We ran LDA on tetragonal (P42/nmc) Hf0.5Zr0.5O2 with Si on 6.25% of the cation sites and uncompensated vacancies on 3.12% of the O sites (stress-free, one quasi-random Hf15Zr15Si2O62 cell) (remark: the same calculation in r2SCAN+rVV10 missed its lab check) and found that its mean static relative permittivity at constant strain is 35.4, its smallest eigenvalue of the static εr tensor at zero strain change is 20.2, its intermediate principal value of the clamped static dielectric tensor is 37.5 and its ε_max^S (static, largest principal value) is 48.3.
We ran LDA on (La, Al) co-substituted perovskite SrTiO₃ (1 La on Sr sites and 1 Al on Ti sites per 8 formula units) (single stress-free SQS, space group P1, pseudocubic axes a ≤ b ≤ c, single-domain response at 0 K and constant strain) (remark: the same calculation in r2SCAN+rVV10 missed its lab check; the cell is polar, so this may be a frozen ferroelectric's response; omits the quantum motion that keeps real SrTiO3 non-polar) and found that its average static dielectric constant is 196, its static dielectric constant ε0 in the a direction is 156, its εb(0) is 193 and its εc(0) is 238.
We ran LDA on Pca2₁ HfO₂ with 3.12% Ba on cation sites, compensated by vacancies on 1.56% of O sites ((111) layer biaxially strained by +2%, one Hf₃₁BaO₆₃ quasirandom cell, no configurational averaging) (remark: not checked against measurements) and found that its mean static relative permittivity at constant strain is 23.3, its κ along the surface normal of the film (static, fixed strain) is 21.8, its ⟨ε∞⟩ is 5.12, its static relative permittivity εr along the long axis a at constant strain is 20.8, its constant-strain static dielectric constant, b-axis component is 25.1 and its low-frequency dielectric constant along [001], the polar axis, at constant strain is 24.1.
We ran PBEsol on aluminum-doped HfO₂, monoclinic P21/c polymorph, 18.8% cation-site substitution, 4.69% of O sites vacant as compensation (0 GPa, Hf₂₆Al₆O₆₁ quasirandom supercell, single configuration) and found that its mean static relative permittivity at constant strain is 17.1, its smallest eigenvalue of the static εr tensor at zero strain change is 15.2, its intermediate principal value of the clamped static dielectric tensor is 17.5 and its ε_max^S (static, largest principal value) is 18.6.
When HfO₂ (Pca2₁) doped with Zr at 25% of the cation sublattice (0 GPa, Hf₂₄Zr₈O₆₄ quasirandom supercell, single configuration) is calculated with HSE06, the mean static relative permittivity at constant strain is 21.7, the static relative permittivity εr along the long axis a at constant strain is 19.0, the constant-strain static dielectric constant, b-axis component is 23.6 and the low-frequency dielectric constant along [001], the polar axis, at constant strain is 22.5.
We ran r2SCAN+rVV10 with PBEsol's Born charges and ε∞ on perovskite-phase SrTiO₃ with Ba occupying 4 of the Sr sites in 8 formula units (one quasi-random cell, (001) film clamped to the lattice of LaNiO3, space group P42mc, pseudocubic axes a ≤ b, single domain at 0 K and fixed strain) (remark: this method missed its lab check; functionals give different forms of the perovskite cell; for one orientation of the dopants; the cell is polar, so this may be a frozen ferroelectric's response; omits the quantum motion that keeps real SrTiO3 non-polar) and found that its average static dielectric constant is 37.6, its static k value in the film thickness direction is 19.2, its static dielectric constant ε0 in the a direction is 46.8, its εb(0) is 46.8 and its εc(0) is 19.2.
When a (101) superlattice of rutile TiO2 and HfO2 (2 and 1 cation planes in turn, stress-free, space group P21/c, the ideal rutile cell's axes, single domain at 0 K and fixed strain) is calculated with LDA (remark: the same calculation in r2SCAN+rVV10 missed its lab check; the rutile cell can't hold a distortion that may lower it; undoped rutile TiO2 comes out much too soft), the average static dielectric constant is 163, the static k value (out of plane) is 81.7, the static dielectric constant ε0 in the a direction is 150, the εb(0) is 184 and the εc(0) is 153.
When Pca2₁ Hf₀.₅Zr₀.₅O₂ with 6.25% La on cation sites, compensated by vacancies on 1.56% of O sites ((111) layer biaxially strained by +1%, one Hf₁₅Zr₁₅La₂O₆₃ quasirandom cell, no configurational averaging) is calculated with PBEsol (remark: not checked against measurements), the mean static relative permittivity at constant strain is 26.6, the κ along the surface normal of the film (static, fixed strain) is 25.8, the ⟨ε∞⟩ is 5.28, the static relative permittivity εr along the long axis a at constant strain is 22.9, the constant-strain static dielectric constant, b-axis component is 28.2 and the low-frequency dielectric constant along [001], the polar axis, at constant strain is 28.7.
We ran HSE06 on P21/c-phase HfO₂ with 6.25% of cation sites La, 6.25% of cation sites Y and 3.12% of O sites vacant to compensate charge (0 GPa, Hf₂₈La₂Y₂O₆₂ quasirandom supercell, single configuration) and found that its mean static relative permittivity at constant strain is 18.2, its smallest eigenvalue of the static εr tensor at zero strain change is 15.9, its intermediate principal value of the clamped static dielectric tensor is 18.8 and its ε_max^S (static, largest principal value) is 19.9.
When tetragonal (P42/nmc) ZrO2 with Dy on 6.25% of the cation sites and compensating vacancies on 1.56% of the O sites (stress-free, one quasi-random Zr30Dy2O63 cell) is calculated with r2SCAN+rVV10 (remark: this method missed its lab check), the mean static relative permittivity at constant strain is 41.2, the smallest eigenvalue of the static εr tensor at zero strain change is 20.9, the intermediate principal value of the clamped static dielectric tensor is 50.9 and the ε_max^S (static, largest principal value) is 51.8.
When monoclinic HfO₂ (P21/c) with La on 6.25% of its metal sites, 1.56% of its O sites vacant as charge compensation and an extra 1.56% vacant without it (0 GPa, Hf₃₀La₂O₆₂ quasirandom supercell, single configuration) is calculated with r2SCAN+rVV10 (remark: not checked against measurements), the mean static relative permittivity at constant strain is 18.5, the ⟨ε∞⟩ is 4.90, the smallest eigenvalue of the static εr tensor at zero strain change is 15.4, the intermediate principal value of the clamped static dielectric tensor is 19.1 and the ε_max^S (static, largest principal value) is 20.9.
When defective monoclinic Hf₀.₅Zr₀.₅O₂ (P21/c) containing non-charge-compensated O vacancies, 3.12% of O sites (0 GPa, Hf₁₆Zr₁₆O₆₂ quasirandom supercell, single configuration) is calculated with r2SCAN (remark: not checked against measurements), the mean static relative permittivity at constant strain is 19.1, the ⟨ε∞⟩ is 5.11, the smallest eigenvalue of the static εr tensor at zero strain change is 15.7, the intermediate principal value of the clamped static dielectric tensor is 19.7 and the ε_max^S (static, largest principal value) is 21.8.